{"compound": "perovskite-structured NaTaO3", "system": "coherently strained (111) film, biaxial ε∥ = 0%, P21/c symmetry", "method": "r²SCAN+rVV10", "remark": "not checked against measurements; functionals give different space groups", "mean bond length of Na [Å]": 2.514, "shortest bond of Na [Å]": 2.362, "effective coordination number of Na": 7.7, "largest displacement of Na from its ideal site [Å]": 0.16, "mean bond length of Ta [Å]": 1.978, "shortest bond of Ta [Å]": 1.976}